{"formula": "Pd5Au", "sg": "C2/m", "case": "neutral Pd vacancy (site 3 of 3), 36-atom cell", "xc": "hybrid DFT (HSE06)", "average DOS within approximately ±0.4 eV of the Fermi level [states/eV per atom]": 1.117}
{"formula": "tetragonal Sc2NbSi2", "sg": "P4/mbm", "case": "hafnium incorporated on the niobium sublattice, 1 in 6", "xc": "DFT (PBEsol)", "average DOS within approximately ±0.4 eV of the Fermi level [states/eV per atom]": 0.800}
{"formula": "rhombohedral In4Ga3As6Sb", "sg": "R3m", "xc": "hybrid DFT (HSE06)", "calculated HOMO-LUMO gap [eV]": 0.079}
{"formula": "trigonal Ga4Al2NP5", "sg": "P3m1", "case": "neutral aluminum vacancy (site 2 of 2), 36-atom cell", "xc": "DFT (r2SCAN)", "highest spin moment of any atom [Bohr magnetons]": 0.374}
{"formula": "orthorhombic AgPbI3", "sg": "Cmc21", "case": "free-standing 2D crystal, 1 layer", "xc": "PET-OMAD-S+D3(BJ) (machine-learned potential)", "cleavage energy E_cl [J/m²]": 0.4}
{"formula": "hexagonal hafnium diboride", "case": "chromium incorporated on the hafnium sublattice, 25% Cr", "xc": "vdW-DF3-opt2", "average DOS within approximately ±0.4 eV of the Fermi level [states/eV per atom]": 0.329}
{"formula": "tetragonal Nb3Au2", "sg": "I4/mmm", "case": "ruthenium incorporated on the niobium sublattice (next to 2 Au and 12 Nb), 1 in 15", "xc": "DFT (PBEsol)", "average DOS within approximately ±0.4 eV of the Fermi level [states/eV per atom]": 0.637}
{"formula": "trigonal Ta4Nb4CN3", "sg": "P3m1", "case": "tungsten incorporated on the tantalum sublattice (site 2 of 4), 1 in 16", "xc": "hybrid DFT (HSE06)", "average DOS within approximately ±0.4 eV of the Fermi level [states/eV per atom]": 0.321}
{"formula": "rhombohedral MoNi2Si3", "sg": "R3m", "case": "rhenium incorporated on the molybdenum sublattice, 1 in 4", "xc": "r2SCAN+SOC", "average DOS within approximately ±0.4 eV of the Fermi level [states/eV per atom]": 0.466}
{"formula": "(110) tetragonal HfV2WN2 surface", "sg": "P4mm", "case": "8.7 Å film", "xc": "MS1", "average DOS within approximately ±0.2 eV of the Fermi level [states/eV per atom]": 0.609}
{"formula": "trigonal In2GaAl3As6", "sg": "P31m", "case": "germanium incorporated on the aluminum sublattice, 1 in 9", "xc": "hybrid DFT (HSE06)", "remark": "doubtful: the k-mesh, or the interpolation on it, may be too coarse", "calculated max. energy gap near E_F [eV]": 0.591, "net spin magnetic moment per cell [Bohr magnetons]": 1, "highest spin moment of any atom [Bohr magnetons]": 0.131}
{"formula": "(110) tetragonal Pt2Au surface", "sg": "I4/mmm", "case": "9.9 Å film", "xc": "HSEsol", "remark": "doubtful: it includes the strain energy of another functional's geometry", "E_surf [J/m²]": 2.0}
{"formula": "monoclinic PtTa2S4Se2", "sg": "C2/m", "case": "free-standing 2D crystal, 2 layers", "xc": "DFT (LDA)", "average DOS within approximately ±0.2 eV of the Fermi level [states/eV per atom]": 0.171}
{"formula": "Cs2TcBr6", "sg": "Fm-3m", "case": "(110) surface, 3.7 Å film", "xc": "hybrid DFT (HSE06)", "calculated energy band gap [eV]": 0.0}
{"formula": "Ca3IrAl3Si2", "case": "(10-10)-oriented film, about 12 Å thick (on the ordered crystal's own axes), with Sr for the outermost Ca", "xc": "hybrid DFT (HSE06)", "average DOS within approximately ±0.2 eV of the Fermi level [states/eV per atom]": 0.460}
{"formula": "tetragonal MnFe4Ni15", "sg": "P4/mmm", "case": "molybdenum incorporated on the iron sublattice (site 1 of 2), 25% Mo", "xc": "HISS", "average DOS within approximately ±0.4 eV of the Fermi level [states/eV per atom]": 0.182, "spin polarization around the Fermi energy [%]": 52.27, "net spin magnetic moment per cell [Bohr magnetons]": 27.89, "highest spin moment of any atom [Bohr magnetons]": 4.077}
{"formula": "tetragonal Au3Ag12Cu", "sg": "P4/mmm", "case": "nickel incorporated on the gold sublattice (site 1 of 2), 1 in 6", "xc": "HSEsol", "average DOS within approximately ±0.4 eV of the Fermi level [states/eV per atom]": 0.263}
{"formula": "(11-20) rhombohedral SrAu6Ge surface", "sg": "R-3m", "case": "13.7 Å film", "xc": "DFT (PBEsol)", "electron work function [eV]": 4.9}
{"formula": "(100) tetragonal Hf2CoGe2 surface", "sg": "P4/mbm", "case": "12.4 Å film", "xc": "MACE-MPA-0 (machine-learned potential)", "E_surf [J/m²]": 1.8}
{"formula": "rhombohedral MnGeTe3", "sg": "R-3", "case": "free-standing 2D crystal, 2 layers", "xc": "r2SCAN+rVV10", "calculated energy band gap [eV]": 0.0}
{"formula": "trigonal Hf6NO", "sg": "P-31c", "case": "zirconium incorporated on the hafnium sublattice, 8.33% Zr", "xc": "mBEEF", "average DOS within approximately ±0.4 eV of the Fermi level [states/eV per atom]": 0.527}
{"formula": "Ca2HfO4", "sg": "Pbam", "case": "(100) surface, 5.7 Å film", "xc": "mTASK", "ionization potential [eV]": 4.7}
{"formula": "tetragonal Mg2BeRh5B2", "sg": "P4/mbm", "case": "carbon incorporated on the boron sublattice, 1 in 8", "xc": "DFT (r2SCAN)", "remark": "doubtful: it includes the strain energy of another functional's geometry", "energy of substitution [eV]": 1.8}
{"formula": "(110) tetragonal CuAsO4 surface", "sg": "I41md", "case": "9.0 Å film", "xc": "r2SCAN+D3(BJ)", "ionization potential [eV]": 7.8}